Compound & Case & Functional & Remark & Closest Cu···H contact, Cu of the molecule to H of an inhibitor [Å] & Height of the precursor Cu atom above the topmost heavy atom of the undisturbed layer [Å] & net Bader charge of the adsorbed molecule [e] \\
\hline
clean (100) surface of TiN & bis(1-dimethylamino-2-propoxo)copper adsorbed on a full inhibitor layer of aniline (bound by aniline → C6H6N* + ½ H2; 4.5 per nm²), less one molecule per cell,, 1.78 nm² supercell & r²SCAN+rVV10 & its electronic state is in doubt & 2.49 & 2.5 & 0.01 \\